Computed values

formula; space group; system; method; remark; result
Fe; No. 139; -1.5% biaxial strain in the (001) plane, other dimensions held; MACE-MPA-0 (machine-learned potential); doubtful; "E_strained − E_unstrained 2.818 meV/atom; average of the two in-plane principal stresses (tension taken as positive) -3.523 GPa"
W3MoSe6Te2; No. 6; -1.6% biaxial strain in the (001) plane; SevenNet-l3i5+D3(BJ) (machine-learned potential); -; "E_strained − E_unstrained 6.319 meV/atom; average of the two in-plane principal stresses (tension taken as positive) -3.039 GPa"
PbTiS3; No. 160; +2% uniaxial strain along [11-20]; rev-vdW-DF2; -; "E_strained − E_unstrained 2.086 meV/atom; uniaxial stress (+ tensile, − compressive) 1.520 GPa"
Ag2NiSn; No. 129; -4.5% biaxial strain in the (001) plane, other dimensions held; GGA-PBEsol; doubtful; E_strained − E_unstrained 61.60 meV/atom
δ-AuSn; No. 194; -1% uniaxial strain along [11-20]; PET-MAD-S 1.6 (machine-learned potential); -; "E_strained − E_unstrained 0.436 meV/atom; uniaxial stress (+ tensile, − compressive) -0.585 GPa"
YAlO3; R-3; +1.5% biaxial strain in the (0001) plane; PET-OMAD-S (machine-learned potential); -; "E_strained − E_unstrained 6.376 meV/atom; average of the two in-plane principal stresses (tension taken as positive) 5.857 GPa"
Ga3AsSb2; No. 44; +1% uniaxial strain along [010], other dimensions held; BLYP; -; "E_strained − E_unstrained 0.735 meV/atom; uniaxial stress (+ tensile, − compressive) 0.794 GPa"
Ag6SnSb; Pmm2; +1% biaxial strain in the (001) plane; GGA-PBEsol; doubtful; E_strained − E_unstrained 1.408 meV/atom